Simulation summary

crystal & symmetry & system & functional & result \\
\hline
Na2Lu2B2TeO10 & P21/c & - & r²SCAN & highest polar LO phonon frequency 1469 1/cm \\
zavaritskite (bismuthyl fluoride) & P4/nmm & mobile electrons & HSE06+SOC & peak thermoelectric power factor per relaxation time at 300 K 3.4 ×10¹⁰ W/(m K² s); peak thermoelectric power factor per relaxation time at 600 K 9.2 ×10¹⁰ W/(m K² s); peak thermoelectric power factor per relaxation time at 900 K 18 ×10¹⁰ W/(m K² s) \\
SrCo(PO$_4$)$_2$ & C2/m & - & r²SCAN+U & magnetic moment 0.00 μB/atom \\
Rb$_2$MnS$_2$ & Ibam & - & r²SCAN+rVV10 & √⟨u_a²⟩ of S at 298 K 0.151 Å; S rms displacement from equilibrium along b, ⟨u_b²⟩^(1/2), at 298 K 0.141 Å; rms displacement of S along c at 298 K 0.122 Å \\